Relaxed structures from a DFT study of F2 adsorbed on bare rutile SnO2(110)

They can include metastable forms and reference structures, such as a clean host or a free molecule. Learned potentials proposed many of the starting structures, and made any amorphous part.

A slab (2 F, 96 O and 48 Sn atoms), relaxed in r2SCAN+rVV10 with the first 72 atoms held:
146
Lattice="11.7086 0 0 4.0184 10.9974 0 0 0 30" pbc="T T F"
O 7.163 0.916 5
O 9.784 2.749 5
O 12.405 4.582 5
O 3.318 6.415 5
O 5.939 8.248 5
O 8.56 10.081 5
Sn 5.852 0 6.164
Sn 8.473 1.833 6.164
Sn 11.095 3.666 6.164
Sn 13.716 5.498 6.164
Sn 4.628 7.331 6.164
Sn 7.25 9.164 6.164
O 9.682 0.104 6.285
O 4.644 1.728 6.286
O 12.303 1.937 6.285
O 7.265 3.561 6.286
O 3.216 3.77 6.285
O 9.886 5.394 6.286
O 5.837 5.603 6.285
O 12.507 7.226 6.286
O 8.458 7.436 6.285
O 3.42 9.059 6.286
O 11.079 9.269 6.285
O 6.041 10.892 6.286
Sn 11.706 0 6.57
Sn 2.619 1.833 6.57
Sn 5.24 3.666 6.57
Sn 7.861 5.498 6.57
Sn 10.482 7.331 6.57
Sn 13.104 9.164 6.57
O 7.163 0.916 7.616
O 9.784 2.749 7.616
O 12.405 4.582 7.616
O 3.318 6.415 7.616
O 5.939 8.248 7.616
O 8.56 10.08 7.616
O 11.706 0 8.556
O 2.619 1.833 8.556
O 5.24 3.666 8.556
O 7.861 5.499 8.556
O 10.482 7.332 8.556
O 13.103 9.165 8.556
Sn 7.163 0.916 9.634
Sn 9.784 2.749 9.634
Sn 12.405 4.582 9.634
Sn 3.317 6.415 9.634
Sn 5.939 8.248 9.634
Sn 8.56 10.081 9.634
O 9.226 0.756 9.745
O 5.099 1.077 9.744
O 11.848 2.589 9.745
O 7.72 2.91 9.744
O 2.76 4.421 9.745
O 10.341 4.743 9.744
O 5.381 6.254 9.745
O 12.962 6.576 9.744
O 8.002 8.087 9.745
O 3.875 8.409 9.744
O 10.623 9.92 9.745
O 6.496 10.242 9.744
Sn 1.308 0.916 9.898
Sn 3.929 2.749 9.898
Sn 6.551 4.582 9.898
Sn 9.172 6.415 9.898
Sn 11.793 8.248 9.898
Sn 14.414 10.081 9.898
O 11.706 0 11.166
O 2.619 1.833 11.166
O 5.24 3.666 11.166
O 7.861 5.498 11.166
O 10.482 7.331 11.166
O 13.104 9.164 11.166
O 12.384 4.569 11.717
O 3.318 6.417 11.712
O 5.937 8.248 11.712
O 8.58 10.096 11.717
O 7.183 0.932 11.751
O 9.762 2.735 11.751
Sn 5.874 0.016 13.033
Sn 11.072 3.651 13.033
Sn 13.707 5.494 12.968
Sn 4.628 7.332 12.989
Sn 7.256 9.17 12.968
O 4.677 1.681 13.137
Sn 8.473 1.833 13.12
O 12.268 1.986 13.137
O 3.174 3.827 13.117
O 9.918 5.346 13.138
O 5.794 5.664 13.123
O 12.545 7.17 13.118
O 8.419 7.494 13.117
O 3.461 9.001 13.124
O 11.046 9.318 13.136
O 6.081 10.838 13.118
O 9.651 0.148 13.156
Sn 2.619 1.834 13.233
O 7.294 3.519 13.157
Sn 5.237 3.668 13.237
Sn 7.86 5.502 13.237
Sn 10.482 7.332 13.233
Sn 13.104 9.162 13.237
Sn 4.018 10.996 13.237
O 12.427 4.599 14.312
O 3.315 6.414 14.325
O 5.94 8.25 14.325
O 8.537 10.066 14.312
O 7.138 0.9 14.413
O 9.807 2.767 14.413
O 2.618 1.835 15.246
O 5.185 3.723 15.25
O 7.827 5.57 15.25
O 10.481 7.333 15.246
O 13.136 9.097 15.25
O 4.069 10.944 15.25
Sn 12.412 4.59 16.298
Sn 3.32 6.419 16.311
Sn 5.934 8.247 16.311
Sn 8.55 10.077 16.298
O 9.216 0.771 16.376
O 7.728 2.898 16.375
Sn 7.16 0.917 16.519
O 5.066 1.013 16.478
O 11.878 2.656 16.479
Sn 9.784 2.752 16.519
O 10.412 4.751 16.479
O 10.55 9.915 16.479
O 2.733 4.48 16.608
O 5.346 6.305 16.611
O 13.006 6.534 16.607
O 7.957 8.133 16.608
O 3.908 8.361 16.611
O 6.521 10.186 16.607
Sn 1.302 0.934 16.666
Sn 3.934 2.735 16.666
Sn 6.568 4.558 16.66
Sn 9.184 6.406 16.666
Sn 11.779 8.26 16.666
Sn 14.395 10.109 16.66
O 11.704 0.005 17.852
O 2.618 1.834 17.865
O 5.24 3.663 17.852
O 7.863 5.498 17.852
O 10.481 7.333 17.865
O 13.099 9.168 17.852
F 7.131 0.897 18.427
F 9.812 2.772 18.427

A slab (2 F, 96 O and 48 Sn atoms), relaxed in r2SCAN+rVV10 with the first 72 atoms held:
146
Lattice="11.7086 0 0 4.0184 10.9974 0 0 0 30" pbc="T T F"
O 7.163 0.916 5
O 9.784 2.749 5
O 12.405 4.582 5
O 3.318 6.415 5
O 5.939 8.248 5
O 8.56 10.081 5
Sn 5.852 0 6.164
Sn 8.473 1.833 6.164
Sn 11.095 3.666 6.164
Sn 13.716 5.498 6.164
Sn 4.628 7.331 6.164
Sn 7.25 9.164 6.164
O 9.682 0.104 6.285
O 4.644 1.728 6.286
O 12.303 1.937 6.285
O 7.265 3.561 6.286
O 3.216 3.77 6.285
O 9.886 5.394 6.286
O 5.837 5.603 6.285
O 12.507 7.226 6.286
O 8.458 7.436 6.285
O 3.42 9.059 6.286
O 11.079 9.269 6.285
O 6.041 10.892 6.286
Sn 11.706 0 6.57
Sn 2.619 1.833 6.57
Sn 5.24 3.666 6.57
Sn 7.861 5.498 6.57
Sn 10.482 7.331 6.57
Sn 13.104 9.164 6.57
O 7.163 0.916 7.616
O 9.784 2.749 7.616
O 12.405 4.582 7.616
O 3.318 6.415 7.616
O 5.939 8.248 7.616
O 8.56 10.08 7.616
O 11.706 0 8.556
O 2.619 1.833 8.556
O 5.24 3.666 8.556
O 7.861 5.499 8.556
O 10.482 7.332 8.556
O 13.103 9.165 8.556
Sn 7.163 0.916 9.634
Sn 9.784 2.749 9.634
Sn 12.405 4.582 9.634
Sn 3.317 6.415 9.634
Sn 5.939 8.248 9.634
Sn 8.56 10.081 9.634
O 9.226 0.756 9.745
O 5.099 1.077 9.744
O 11.848 2.589 9.745
O 7.72 2.91 9.744
O 2.76 4.421 9.745
O 10.341 4.743 9.744
O 5.381 6.254 9.745
O 12.962 6.576 9.744
O 8.002 8.087 9.745
O 3.875 8.409 9.744
O 10.623 9.92 9.745
O 6.496 10.242 9.744
Sn 1.308 0.916 9.898
Sn 3.929 2.749 9.898
Sn 6.551 4.582 9.898
Sn 9.172 6.415 9.898
Sn 11.793 8.248 9.898
Sn 14.414 10.081 9.898
O 11.706 0 11.166
O 2.619 1.833 11.166
O 5.24 3.666 11.166
O 7.861 5.498 11.166
O 10.482 7.331 11.166
O 13.104 9.164 11.166
O 7.158 0.923 11.747
O 9.755 2.738 11.726
O 12.417 4.568 11.715
O 3.328 6.399 11.719
O 5.948 8.231 11.715
O 8.58 10.104 11.726
Sn 11.087 3.658 12.968
Sn 13.714 5.496 12.986
Sn 4.631 7.331 12.986
Sn 7.259 9.168 12.968
Sn 5.872 0.008 13.054
Sn 8.459 1.817 13.054
O 12.258 1.987 13.126
O 9.932 5.339 13.109
O 12.55 7.164 13.121
O 8.426 7.495 13.126
O 3.464 8.998 13.122
O 6.076 10.831 13.109
O 9.649 0.153 13.156
O 4.679 1.686 13.181
Sn 2.609 1.822 13.219
O 7.292 3.513 13.181
O 3.183 3.823 13.172
Sn 7.875 5.504 13.219
O 5.798 5.651 13.172
O 11.045 9.316 13.156
Sn 5.241 3.664 13.251
Sn 10.489 7.328 13.25
Sn 13.107 9.159 13.251
Sn 4.017 10.99 13.25
O 9.794 2.782 14.322
O 12.406 4.576 14.324
O 3.317 6.416 14.325
O 5.944 8.245 14.324
O 8.525 10.082 14.322
O 7.159 0.921 14.419
O 2.558 1.806 15.227
O 7.908 5.546 15.226
O 5.226 3.685 15.331
O 10.512 7.278 15.266
O 13.145 9.105 15.261
O 4.057 10.951 15.266
Sn 9.785 2.753 16.307
Sn 12.413 4.569 16.309
Sn 3.311 6.424 16.305
Sn 5.948 8.236 16.309
Sn 8.555 10.081 16.307
O 9.258 0.824 16.451
Sn 7.188 0.88 16.516
O 5.095 1.034 16.526
O 7.762 2.899 16.526
O 10.548 9.914 16.452
O 11.82 2.639 16.588
Sn 3.859 2.67 16.578
O 2.759 4.459 16.576
Sn 6.649 4.621 16.578
O 10.389 4.684 16.616
O 5.347 6.268 16.576
O 13.009 6.494 16.626
O 7.965 8.13 16.589
O 3.936 8.337 16.626
O 6.535 10.176 16.616
Sn 1.282 0.888 16.733
Sn 9.207 6.429 16.733
Sn 11.789 8.255 16.709
Sn 14.409 10.087 16.709
O 2.612 1.85 17.856
O 5.139 3.81 17.915
O 7.848 5.511 17.856
O 10.505 7.332 17.9
O 13.106 9.161 17.864
O 15.717 10.976 17.9
F 7.226 0.828 18.431
F 5.713 2.989 18.93

A slab (2 F, 96 O and 48 Sn atoms), relaxed in r2SCAN+rVV10 with the first 72 atoms held:
146
Lattice="11.7086 0 0 4.0184 10.9974 0 0 0 30" pbc="T T F"
O 7.163 0.916 5
O 9.784 2.749 5
O 12.405 4.582 5
O 3.318 6.415 5
O 5.939 8.248 5
O 8.56 10.081 5
Sn 5.852 0 6.164
Sn 8.473 1.833 6.164
Sn 11.095 3.666 6.164
Sn 13.716 5.498 6.164
Sn 4.628 7.331 6.164
Sn 7.25 9.164 6.164
O 9.682 0.104 6.285
O 4.644 1.728 6.286
O 12.303 1.937 6.285
O 7.265 3.561 6.286
O 3.216 3.77 6.285
O 9.886 5.394 6.286
O 5.837 5.603 6.285
O 12.507 7.226 6.286
O 8.458 7.436 6.285
O 3.42 9.059 6.286
O 11.079 9.269 6.285
O 6.041 10.892 6.286
Sn 11.706 0 6.57
Sn 2.619 1.833 6.57
Sn 5.24 3.666 6.57
Sn 7.861 5.498 6.57
Sn 10.482 7.331 6.57
Sn 13.104 9.164 6.57
O 7.163 0.916 7.616
O 9.784 2.749 7.616
O 12.405 4.582 7.616
O 3.318 6.415 7.616
O 5.939 8.248 7.616
O 8.56 10.08 7.616
O 11.706 0 8.556
O 2.619 1.833 8.556
O 5.24 3.666 8.556
O 7.861 5.499 8.556
O 10.482 7.332 8.556
O 13.103 9.165 8.556
Sn 7.163 0.916 9.634
Sn 9.784 2.749 9.634
Sn 12.405 4.582 9.634
Sn 3.317 6.415 9.634
Sn 5.939 8.248 9.634
Sn 8.56 10.081 9.634
O 9.226 0.756 9.745
O 5.099 1.077 9.744
O 11.848 2.589 9.745
O 7.72 2.91 9.744
O 2.76 4.421 9.745
O 10.341 4.743 9.744
O 5.381 6.254 9.745
O 12.962 6.576 9.744
O 8.002 8.087 9.745
O 3.875 8.409 9.744
O 10.623 9.92 9.745
O 6.496 10.242 9.744
Sn 1.308 0.916 9.898
Sn 3.929 2.749 9.898
Sn 6.551 4.582 9.898
Sn 9.172 6.415 9.898
Sn 11.793 8.248 9.898
Sn 14.414 10.081 9.898
O 11.706 0 11.166
O 2.619 1.833 11.166
O 5.24 3.666 11.166
O 7.861 5.498 11.166
O 10.482 7.331 11.166
O 13.104 9.164 11.166
O 9.752 2.758 11.72
O 12.41 4.59 11.719
O 3.313 6.416 11.722
O 5.941 8.282 11.725
O 7.117 0.935 11.752
O 8.551 10.133 11.752
Sn 8.443 1.831 13.03
Sn 11.086 3.67 12.968
Sn 13.71 5.511 12.996
Sn 4.627 7.348 12.976
Sn 7.264 9.182 13.032
Sn 5.843 0.006 13.11
O 9.625 0.158 13.093
O 12.265 1.997 13.095
O 5.793 5.669 13.102
O 8.425 7.498 13.082
O 11.044 9.326 13.135
Sn 11.674 0.012 13.22
O 4.655 1.706 13.215
Sn 2.599 1.838 13.221
O 7.295 3.534 13.171
Sn 5.239 3.692 13.217
O 3.171 3.83 13.158
O 9.93 5.345 13.16
Sn 7.863 5.527 13.221
O 12.545 7.176 13.159
O 3.449 9.009 13.151
O 6.057 10.851 13.205
Sn 10.475 7.35 13.253
Sn 13.091 9.177 13.256
O 9.866 2.699 14.306
O 12.428 4.561 14.336
O 3.331 6.399 14.341
O 5.93 8.203 14.326
O 7.187 0.923 14.399
O 8.567 10.005 14.398
O 11.549 0.076 15.232
O 7.842 5.662 15.223
O 2.451 1.942 15.274
O 5.188 3.847 15.263
O 10.481 7.367 15.272
O 13.103 9.18 15.28
O 4.97 1.076 16.113
O 7.813 3.015 16.156
Sn 9.802 2.76 16.289
Sn 12.413 4.595 16.318
Sn 3.308 6.439 16.324
Sn 5.92 8.249 16.313
O 6.431 10.22 16.387
Sn 7.038 1.094 16.472
Sn 3.938 2.732 16.466
Sn 8.535 10.1 16.487
Sn 1.208 0.855 16.572
Sn 6.659 4.637 16.583
O 10.392 4.706 16.554
O 13.011 6.511 16.605
O 7.899 8.128 16.606
O 3.903 8.373 16.578
O 10.598 10.09 16.583
O 9.128 0.905 16.746
O 11.847 2.659 16.682
O 2.777 4.439 16.719
O 5.314 6.268 16.716
Sn 9.181 6.468 16.72
Sn 11.746 8.342 16.715
Sn 14.336 10.127 16.744
F 2.64 1.814 17.809
O 5.526 3.238 17.789
O 11.707 0.013 17.863
O 7.906 5.449 17.86
O 10.492 7.36 17.883
O 13.112 9.13 17.91
O 6.342 2.085 18.203
F 8.383 10.373 18.379

A slab (96 O and 48 Sn atoms), relaxed in r2SCAN+rVV10 with the first 72 atoms held:
144
Lattice="11.7086 0 0 4.0184 10.9974 0 0 0 30" pbc="T T F"
O 7.163 0.916 5
O 9.784 2.749 5
O 12.405 4.582 5
O 3.318 6.415 5
O 5.939 8.248 5
O 8.56 10.081 5
Sn 5.852 0 6.164
Sn 8.473 1.833 6.164
Sn 11.095 3.666 6.164
Sn 13.716 5.498 6.164
Sn 4.628 7.331 6.164
Sn 7.25 9.164 6.164
O 9.682 0.104 6.285
O 4.644 1.728 6.286
O 12.303 1.937 6.285
O 7.265 3.561 6.286
O 3.216 3.77 6.285
O 9.886 5.394 6.286
O 5.837 5.603 6.285
O 12.507 7.226 6.286
O 8.458 7.436 6.285
O 3.42 9.059 6.286
O 11.079 9.269 6.285
O 6.041 10.892 6.286
Sn 11.706 0 6.57
Sn 2.619 1.833 6.57
Sn 5.24 3.666 6.57
Sn 7.861 5.498 6.57
Sn 10.482 7.331 6.57
Sn 13.104 9.164 6.57
O 7.163 0.916 7.616
O 9.784 2.749 7.616
O 12.405 4.582 7.616
O 3.318 6.415 7.616
O 5.939 8.248 7.616
O 8.56 10.08 7.616
O 11.706 0 8.556
O 2.619 1.833 8.556
O 5.24 3.666 8.556
O 7.861 5.499 8.556
O 10.482 7.332 8.556
O 13.103 9.165 8.556
Sn 7.163 0.916 9.634
Sn 9.784 2.749 9.634
Sn 12.405 4.582 9.634
Sn 3.317 6.415 9.634
Sn 5.939 8.248 9.634
Sn 8.56 10.081 9.634
O 9.226 0.756 9.745
O 5.099 1.077 9.744
O 11.848 2.589 9.745
O 7.72 2.91 9.744
O 2.76 4.421 9.745
O 10.341 4.743 9.744
O 5.381 6.254 9.745
O 12.962 6.576 9.744
O 8.002 8.087 9.745
O 3.875 8.409 9.744
O 10.623 9.92 9.745
O 6.496 10.242 9.744
Sn 1.308 0.916 9.898
Sn 3.929 2.749 9.898
Sn 6.551 4.582 9.898
Sn 9.172 6.415 9.898
Sn 11.793 8.248 9.898
Sn 14.414 10.081 9.898
O 11.706 0 11.166
O 2.619 1.833 11.166
O 5.24 3.666 11.166
O 7.861 5.498 11.166
O 10.482 7.331 11.166
O 13.104 9.164 11.166
O 9.755 2.756 11.733
O 12.414 4.585 11.727
O 3.318 6.413 11.736
O 5.915 8.268 11.728
O 8.545 10.137 11.732
O 7.137 0.955 11.751
Sn 5.86 0.019 13.045
Sn 11.089 3.67 12.976
Sn 13.711 5.512 13.008
Sn 4.62 7.342 13.012
Sn 7.245 9.17 12.977
O 9.62 0.156 13.119
Sn 8.452 1.836 13.057
O 12.264 1.988 13.132
O 5.798 5.673 13.138
O 8.42 7.504 13.087
O 11.038 9.333 13.136
Sn 11.671 0.004 13.208
O 4.663 1.699 13.246
Sn 2.601 1.838 13.217
O 7.3 3.534 13.196
Sn 5.244 3.693 13.218
O 3.178 3.827 13.195
O 9.931 5.349 13.186
Sn 7.867 5.528 13.23
O 12.539 7.177 13.187
O 3.443 9.005 13.169
O 6.06 10.843 13.225
Sn 10.473 7.352 13.256
Sn 13.086 9.175 13.266
O 9.873 2.693 14.33
O 12.432 4.551 14.35
O 8.564 10.017 14.322
O 7.155 0.91 14.425
O 3.332 6.395 14.371
O 5.945 8.245 14.364
O 11.558 0.014 15.229
O 7.846 5.688 15.246
O 2.476 1.904 15.322
O 5.221 3.816 15.283
O 10.439 7.425 15.291
O 13.069 9.2 15.304
O 7.814 3.009 16.18
O 4.936 1.018 16.3
Sn 9.804 2.752 16.317
Sn 12.407 4.605 16.338
Sn 8.577 10.034 16.299
Sn 3.302 6.455 16.365
Sn 5.931 8.242 16.36
Sn 1.159 0.826 16.521
Sn 7.057 1.086 16.5
Sn 3.964 2.778 16.478
Sn 6.683 4.649 16.612
O 10.388 4.701 16.559
O 12.986 6.534 16.589
O 3.908 8.388 16.615
O 6.527 10.244 16.624
O 11.858 2.649 16.73
O 5.332 6.271 16.743
Sn 9.207 6.448 16.747
O 7.941 8.154 16.715
O 10.553 10.072 16.737
O 9.124 0.882 16.763
O 2.757 4.452 16.803
Sn 11.758 8.305 16.753
Sn 14.317 10.101 16.774
O 0.004 0.001 17.872
O 5.584 3.214 17.855
O 7.923 5.455 17.895
O 10.501 7.339 17.927
O 13.094 9.13 17.954
O 6.4 2.073 18.255
